compound  symmetry  system  functional  remark  result
interstitial H in amorphous In-Zn oxide (In:Zn = 1:3)  -  153-atom sample no. 2  HISS + transition-state theory with r2SCAN prefactors  a learned potential made the glass; the activation energy is too high, to judge by measurements  activation energy of the defect's diffusivity (charge +1, 100 to 400 °C) 1.55 eV; log10 of the diffusivity's Arrhenius prefactor in cm²/s (charge +1, 100 to 400 °C) -0.4
N_O in amorphous In-Ga-Zn-O (In:Ga:Zn = 2:1:2)  -  at an O site originally bonded to Zn at 1.96 Å, In at 2.10 Å, In at 2.18 Å, In at 2.33 Å  HSE06  a learned potential made the glass; not checked against measurements, and a related check on crystals missed; a single hole may be bound too weakly; one site in one model; may include the glass's own relaxation; includes a lasting rearrangement of the glass  effective correlation energy U -0.43 eV
amorphous In-Ga-Zn oxide (In:Ga:Zn = 2:1:1)  -  Ga atom (bonded to 4 O at 1.84 to 1.87 Å), defect-free, quenched sample 7  r2SCAN with semicore states  such values missed their lab check; a learned potential made the glass  quadrupole coupling C_Q of ⁷¹Ga 5.9 MHz
isolated neutral Co–In atom pair  -  lowest electronic state found, spin-unrestricted  scalar-relativistic CCSD(T)  unlike r2SCAN's  net number of unpaired spins (1.3 Å apart) 2; net number of unpaired spins (1.5 Å apart) 0.00
polar Pca2₁ phase of ZrO$_{2}$ with 6.25 cat.% La and 6.25 cat.% Nb  -  (001) film at -2% biaxial strain, one quasi-random Zr28La2Nb2O64 cell, single domain, axis 1 the long one and 3 along the polarization as counted from fluorite  PBEsol  not checked against measurements  elastic constant C44 77 GPa; elastic constant C55 84 GPa; elastic constant C66 127 GPa
PH3 adsorbed on Co/Si-terminated CoSi(100)  -  -  rev-vdW-DF2  -  zero-point energy change on adsorption 0.1 eV; net Bader charge on the adsorbate 0.12 e; work function change on adsorption (one adsorbate per 1.17 nm²) -0.42 eV; highest harmonic wavenumber of the adsorbate 2316 cm-1
uncovered (111) face of copper  -  N atom (in N2; bonded to N, and to Cu of the surface) of reacted N2O (split into N2 (on Cu) and O (on Cu)), coverage 1.14 per nm²  PBEsol ΔSCF on r2SCAN+rVV10 geometries  not checked against measurements; other products may be lower  core-level N 1s binding-energy shift (relative to N bonded to N and O in gaseous N2O, after adding the adsorbate-free surface's work function) -6.87 eV
gaseous ScCl3(NHMe2)  -  name: trichloro(dimethylamine)scandium  ωB97M-V//ωB97X-D3(BJ)  -  change in the cation's energy on relaxing from the neutral's geometry (the cation is in loosely held pieces) -1.26 eV
PbSr  Cmcm, orthorhombic  axes c < a < b  PBEsol + Boltzmann transport with electron-phonon scattering  the same calculation in r2SCAN missed its lab check  phonon-limited resistivity at 295 K (along a) 37.0 μΩ cm; phonon-limited resistivity at 295 K (along b) 68.1 μΩ cm; phonon-limited resistivity at 295 K (along c) 25.0 μΩ cm; phonon-limited resistivity at 295 K (from the conductivity's mean over directions) 36.7 μΩ cm; electron mean free path at 295 K, as ρλ over the phonon-limited resistivity 8.33 nm
gaseous Hf(tBu)Cl3  -  name: (tert-butyl)trichlorohafnium  ωB97M-V//ωB97X-D3(BJ)  not checked against measurements  vertical ionization energy 9.00 eV; adiabatic ionization energy 8.21 eV; vertical electron affinity 0.22 eV; adiabatic electron affinity 0.77 eV; anion vertical detachment energy 1.78 eV
Ru$_{2}$Si  Pnma, orthorhombic  r2SCAN structure, axes b < a < c  r2SCAN + Boltzmann transport with a constant mean free path  this method missed its lab check  apparent carrier density from the size of the mean Hall coefficient at 295 K 6.47 ×10²² cm⁻³; Hall mobility at 295 K per nm of mean free path 0.778 cm²/(V s)
rock salt AlN with Zn on 4.17% of the cation sites and Ta on 2.08% of the cation sites  -  stress-free, one quasi-random Al45Zn2TaN48 cell  LDA  the same calculation in r2SCAN+rVV10 missed its lab check  energy relative to the wurtzite phase 208.2 meV per formula unit
second transition state in the aqueous cleavage of the Si-O bond of Si(CH3)(OH)2-OSiH3 (a cluster model of a low-k organosilicate) by water (helped by F⁻)  -  3 further explicit waters, etchant at 1 mol/L, associative path; at this point: Si-O breaks and H transfer  B3LYP-D4/C-PCM  -  Si-O distance (bond to the leaving group) 2.294 Å; magnitude of the imaginary frequency 179 cm-1
Si(OEt)4 adsorbed on bare rutile TiO2(110)  -  coverage 0.87 per nm², reacted: split into SiC6H15O3 (on O and Ti) and C2H5O (on Ti), 1 Si-O bond opened  HSE06-D3//r2SCAN+rVV10  not checked against measurements; depends on the slab's thickness; other products may be lower  reactive adsorption energy from the gas (negative if exothermic) -3.09 eV
indium gallium zinc oxide  P2/m, monoclinic  oxygen–gallium divacancy, with its cations ordered, on the O site with 2 Ga + 2 Zn neighbours at a mean 2.03 Å, net spin 1 μB at charge +2 and 2 μB at charge +1, in a metastable form at charge +1  DD-r2SCAN  one charge is never the lowest (negative U); such values missed their lab check  vertical photoionization energy (electron release from charge +1) 1.98 eV; vertical emission energy if radiative (hole capture at charge +1) 2.10 eV
GaMe3 adsorbed on hydroxylated wurtzite ZnO(0001), with 5.6 bridging OH per nm²  -  coverage 0.92 per nm², intact  r2SCAN+rVV10  the slab has an unscreened polarization field; at best metastable, as a reacted form is lower in r2SCAN+rVV10; a bond of the surface opens  net Bader charge on the adsorbate -0.06 e; vacuum level shift on adsorption 1.31 eV
gaseous TaCl5(AsH3)  -  name: (arsine)pentachlorotantalum  r2SCAN-D4//ωB97X-D3(BJ)  not checked against measurements; DFT may falsely share the charge between the ion's pieces  adiabatic ionization energy (the cation is in loosely held pieces) 9.07 eV
amorphous SiO2 with 1.4 free OH per nm²  -  top Si atom (originally bonded to 4 O) carrying 4 CF3COO (the surface has 4 H on its O atoms), 1.45 nm² cell  r2SCAN+rVV10  a state may be metastable; another bridge of the slab opens too; one patch of a glass that a learned potential made; the site is in a strained three-membered ring; the surface is metastable, as it has a lower form  Bader charge of the Si atom 3.35 e; total Bader charge of the ligands -3.37 e; outward displacement of the Si atom 2.46 Å; length of the Si atom's shortest bond to the surface 1.60 Å; number of the Si atom's remaining bonds to the surface 1
the gas-phase dissociative electron attachment e⁻ + FSO3H → OSFO2 + H⁻  -  parent molecule: fluorosulfonic acid  r2SCAN-D4//ωB97X-D3(BJ)  not checked against measurements  thermochemical threshold energy at 0 K 3.58 eV
isolated Rh adatom at an Bi-alloyed A-type step edge on Rh(111) (Bi in alternate edge sites)  -  -  PBEsol  the adatom is metastable, as it's lower once it enters or rearranges the surface; the added element's arrangement is assumed  distance to the nearest Rh atom (at the step's foot) 2.52 Å; Bader charge (at the step's foot) -0.09 e; magnitude of its Hirshfeld spin moment (at the step's foot) 0.00 μB
near-interface V_S, amorphous HfO$_{2}$ on 1L WS$_{2}$  -  1.5 Å into the monolayer WS2 from interface 1, at a site bonded to 3 W  TASK  one site in one model; shallow levels aren't counted  stable charge with the Fermi level at the VBM of monolayer WS2 0.00 e; stable charge with the Fermi level at the CBM of monolayer WS2 -1 e
unbroken, regular Si-O bond in the vicinity of the a-SiO$_{2}$-on-a-InGaZnO$_{4}$ interface (model no. 2)  -  0.8 Å into the amorphous SiO2 from interface 2, total charge 0, reaction: Si-O + H2 → Si-H + H-O  r2SCAN + transition-state theory with a kT/h prefactor  one path at one site in one model; more than one step, with one saddle converged; not checked against measurements  log10 of the zero-point-corrected forward rate per second (at 125 °C) -9.8; log10 of the zero-point-corrected forward rate per second (at 400 °C) -0.3; log10 of the zero-point-corrected reverse rate per second (at 125 °C) 10.5; log10 of the zero-point-corrected reverse rate per second (at 400 °C) 11.7
gas-phase reaction MoH2Cp2 + SiF(OSiH3)3 → MoHCp2F + SiH(OSiH3)3  -  second reactant: a molecular model of a fluoride; surface modeled: silica  PW6B95-D3(BJ)//ωB97X-D3(BJ)  not checked against measurements  activation enthalpy at 298 K (from separated reactants, singlet path) 163.1 kJ/mol
perovskite BaZrO3  -  (001) film at 0% biaxial strain, space group I4/mcm  r2SCAN+rVV10  not checked against measurements; its symmetry isn't settled  mean bond length of Ba 2.961 Å; shortest bond of Ba 2.904 Å; effective coordination number of Ba 11.9; largest displacement of Ba from its ideal site 0.00 Å; mean bond length of Zr 2.099 Å; shortest bond of Zr 2.098 Å